First-principles data

Compound	System	Functional	Remark	Binding energy (positive if bound) relative to 2 free H atoms (charge +2 before and after) [eV]
V_O with 2 added H near the a-SiO₂/a-InGaZnO₄ interface	5.6 Å into the amorphous SiO2 from interface 1	r2SCAN	one site in one model; includes a wider rearrangement of the stack; an unsure charge correction; not checked against measurements	4.24